Computed values

* LaPd2Ge2 (I4/mmm), (105) surface: r2SCAN meta-GGA work function Φ 3.64 eV
* GdYO2 (P6_3/mmc), Br interstitial: r2SCAN meta-GGA change in total cell magnetisation on addition of one bromine atom 0.70 μB
* BaHgGeTe4 (Ama2): HSE06 hybrid DFT calculated minimum direct band gap 1.05 eV, calculated E_gap with SO coupling 0.82 eV
* TaCr2 (P6_3/mmc): r2SCAN+rVV10 net magnetic moment μ 0.00 μB per atom
* Ba2Hg (I4/mmm): r2SCAN+rVV10 modulus of rigidity (G) 10 GPa, elastic modulus (E) 24 GPa
* ilmenite-type CdSnO3: HSE06 hybrid DFT calculated band-gap energy 2.83 eV; vs experiment: band gap 3.07 eV (ilmenite)
* La4ZnTe3 (Cmmm): r2SCAN+rVV10 modulus of rigidity (G) 27 GPa, elastic modulus (E) 69 GPa
* LiAl5O8 (P4_332): HSE06 hybrid DFT formation enthalpy -3.09 eV atom⁻¹